DFT results

With r²SCAN+rVV10//rev-vdW-DF2, we obtain for MoI$_{4}$(ads) → MoI$_{3}$(ads) + I(ads) on Mo(110) at a H precoverage of 10.7 nm⁻² (1.12 nm² surface supercell) (remark: the same calculation in rev-vdW-DF2 missed its lab check on clean surfaces' barriers; it may split as it lands; the barrier may be too high, as the path starts above the reactants' lowest state) an activation barrier from the adsorbed reactant of 0.85 eV.
With optB88-vdW//rev-vdW-DF2, we obtain for loss of N(CH$_{3}$)$_{2}$ from surface-bound AlH$_{2}$(N(CH$_{3}$)$_{2}$), giving AlH$_{2}$* + N(CH$_{3}$)$_{2}$*, on Al/Ru-terminated RuAl(110) (remark: the same calculation in rev-vdW-DF2 missed its lab check) an activation barrier from the adsorbed reactant of 1.02 eV and an energy of the transition state relative to the gas-phase reactant of -2.64 eV.
With RPBE//rev-vdW-DF2, we obtain for the reaction Ni(tmeda)Cl2* → Ni(tmeda)Cl* + Cl* on Al-terminated NiAl(100) (tmeda: tetramethylethylenediamine) (remark: may be bound too weakly, as this method favours another spin; it probably has a faster way to split) an activation barrier from the adsorbed reactant of 0.08 eV and an energy of the transition state relative to the gas-phase reactant of -3.22 eV.
With rev-vdW-DF2, we obtain for *RhCl(PF3)2 → *Rh(PF3)2 + *Cl on Rh(211) predosed with oxygen to 7.9 atoms nm⁻² (1.78 nm² surface supercell) (remark: this method missed its lab check on clean surfaces' barriers; the surface itself rearranges; the layer rearranges into a higher form than its reference, and a lower one may exist; it may split as it lands; the barrier may be far too high, as the path may not begin at the reactant's lowest pose; the saddle has no imaginary mode on a rigid slab) an activation barrier from the adsorbed reactant of 0.63 eV.
Calculations on the elementary step CH$_{3}$CH(CH$_{3}$)OH* → CH$_{3}$CH(CH$_{3}$)O* + H* on the Ru(0001) surface precovered by 3.1 Me-amd nm⁻² (1.59 nm² cell, Me-amd: N,N'-dimethylacetamidinate) with RPBE//rev-vdW-DF2 (remark: the reactant is unbound in this method, so this means little) yield an activation barrier from the adsorbed reactant of 2.14 eV.
With RPBE//rev-vdW-DF2, we obtain for Al(CH$_{3}$CH(CH$_{2}$)CH$_{3}$)F_ads → Al(CH$_{3}$CH(CH$_{2}$)CH$_{3}$)_ads + F_ads on Ni$_{2}$Al$_{3}$(10$\bar{1}$1) (Al termination) an activation barrier from the adsorbed reactant of 0.18 eV.
Calculations on Al(C$_{2}$H$_{5}$)$_{3}$I* → Al(C$_{2}$H$_{5}$)$_{3}$* + I* over the clean Al-terminated D023-ZrAl$_{3}$(110) surface with RPBE//rev-vdW-DF2 (remark: only an estimate, as no saddle converged) yield an activation barrier from the adsorbed reactant of 0.67 eV.
With r²SCAN+rVV10//rev-vdW-DF2, we obtain for the decomposition of chemisorbed or physisorbed CO$_{2}$ to surface-bound CO and O on Hf/N-terminated HfN(100) (remark: the same calculation in rev-vdW-DF2 missed its lab check) an activation barrier from the adsorbed reactant of 0.46 eV and an energy of the transition state relative to the gas-phase reactant of -1.68 eV.